The (11-20) surface of Si₃CGe₂ [P3m1, #156] (5.5 Å film) was studied in r2SCAN, where its surface energy σ equals 0.91 J m⁻². Within r2SCAN+SOC, the (100) surface of La3Al2Sn2 [Immm] (11.0 Å film) (remark: doubtful: it includes the strain energy of another functional's geometry) is found to have a surface energy σ of 1.01 J m⁻². Within EAM (force field), the (100) surface of Co3PdNi3 [I4mm] (5.0 Å film) is found to have a surface energy σ of 1.94 J m⁻². The (1 1 1) surface of Se [Pm-3m, #221] (16.1 Å film) was studied in PBEsol, where its surface energy σ equals 0.54 J m⁻². Measurements on Se (P3121) find a mean surface energy of 0.291 J/m² (sessile drop). Within PBEsol, the (11-20) surface of PdRh [P3m1, #156] (5.4 Å film) is found to have a surface energy σ of 2.39 J m⁻². Within r2SCAN+SOC, the (1 1 0) surface of ordered Hf₀.₅Ti₁.₅CN [P4mm, #99] (10.9 Å film) (remark: doubtful: it includes the strain energy of another functional's geometry) is found to have a surface energy σ of 1.42 J m⁻². The (1 0 0) surface of Zn₂IrMg₂ [C2/c, #15] (9.1 Å film) was studied in PBEsol, where its surface energy σ equals 1.05 J m⁻². Within PET-OMAD-S (machine-learned potential), the (1 0 0) surface of Sc₃SiN [P4/mbm, #127] (6.0 Å film) is found to have a surface energy σ of 1.31 J m⁻². Within PET-OMAD-S (machine-learned potential), the (11-20) surface of Hf4Sb2AsP [P-3m1] (9.5 Å film) is found to have a surface energy σ of 1.55 J m⁻². Within PET-OMAD-S (machine-learned potential), the (0 1 0) surface of beta-B₂O₃ [Cmc2₁, #36] (4.6 Å film) is found to have a surface energy σ of 0.65 J m⁻². In the lab, B2O3 (phase not stated) shows a mean surface energy of 0.096 J/m² (solid). The (010) surface of GaO [Immm] (9.9 Å film) was studied in HSE06, where its surface energy σ equals 0.50 J m⁻². Within EAM (force field), the (0 0 1) surface of Ni₄Pd₃Co₂ [C2/m, #12] (22.0 Å film) is found to have a surface energy σ of 1.75 J m⁻².